First-principles data

Calculations on ordered Sn0.125Si0.875 (P-4m2) with r2SCAN meta-GGA yield a calculated band gap of 0.46 eV.

With PET-OMAD-S (machine-learned potential), we obtain for As2Ga4PSb (I-4) a formation energy of -0.26 eV per atom.

With PET-MAD-S 1.6 (machine-learned potential), we obtain for AsS3Y4 (I4/mmm) an elastic constant C44 of 23.71 GPa, a Poisson's ratio (Hill average) of 0.288, a longitudinal speed of sound in a polycrystal of 5.401 km/s, a transverse speed of sound in a polycrystal of 2.944 km/s and an elastic Debye temperature of 348.9 K.

Calculations on the magnesium titanium fluoride MgTiF6 (Fm-3m) with PET-MAD-S 1.6 (machine-learned potential) yield a volume of 14.2 Å³ per atom.

With SevenNet-l3i5 (machine-learned potential), we obtain for ordered W0.5Mo0.5Pt2 (P4/mmm) a bulk modulus of 259 GPa.

With r²SCAN-L, we obtain for Cd4Pd2GaAl (P-6m2) (remark: doubtful: it includes the strain energy of another functional's geometry) a formation energy of -0.30 eV per atom.

With HSE06 hybrid DFT, we obtain for C2Co4CuFeSc2 (I4/mmm) (at 8 GPa) a lowest optical phonon at the zone centre (negative if imaginary) of 88.49 cm⁻¹.

Calculations on Cs2NaAlBr3F3 (Fmm2) with r²SCAN+D3(BJ) yield a formation energy of -2.64 eV per atom.

With HSEsol, we obtain for RuB2-type B2Os (+2% biaxial strain in the (001) plane) a density of states within about 0.2 eV of the Fermi level of 0.134 states/eV per atom, an energy relative to the unstrained cell of 16.00 meV/atom and a mean in-plane stress, positive in tension of 13.70 GPa.

With PET-OMAD-S (machine-learned potential), we obtain for intermetallic HfPt2Ga (P63/mmc) (+1.5% biaxial strain in the (11-20) plane) a lowest optical phonon at the zone centre (negative if imaginary) of 57.52 cm⁻¹.

With r2SCAN meta-GGA, we obtain for intermetallic TaPtAl (Imma) a formation energy of -0.74 eV per atom.

In experiments on Co2MnSi (Fm-3m), the band gap is 0 eV (full-Heusler, metallic, no gap). Calculations on Heusler Co2MnSi with PBEsol+SOC yield a calculated band gap of 0.00 eV.

With DFT (PBEsol), we obtain for Al3B2P4Sb (R3m) a volume of 17.7 Å³ per atom.

With MEAM (force field), we obtain for intermetallic PdCu2 (C2/m) (+1.2% uniaxial strain along [100]) an energy relative to the unstrained cell of 0.588 meV/atom and a uniaxial stress, positive in tension of 1.299 GPa.

With optB86b-vdW, we obtain for IKO6Sr2 (R-3) (remark: doubtful: it includes the strain energy of another functional's geometry) a formation energy of -2.01 eV per atom.

With PET-OMAD-S (machine-learned potential), we obtain for ordered Ta0.25Nb0.75Pt (Fmm2) a volume of 15.9 Å³ per atom.